transition-state theory on r²SCAN+rVV10 run on Ru(0001) with a (2×2) overlayer of 0.25 ML O in hcp hollow sites, MoCl5 adsorbed, cell footprint 1.01 nm² (remark: not checked against measurements) finished: Arrhenius Ea for molecular desorption at 250 °C = 4.14 eV, log10(A_des / s⁻¹) for molecular desorption at 250 °C = 18.5, log10 of the first-order rate constant for molecular desorption in s⁻¹ at 150 °C = -30.9, log10 of the first-order rate constant for molecular desorption in s⁻¹ at 250 °C = -21.4, log10 of the first-order rate constant for molecular desorption in s⁻¹ at 350 °C = -15.0, log10 of the first-order rate constant for molecular desorption in s⁻¹ at 450 °C = -10.4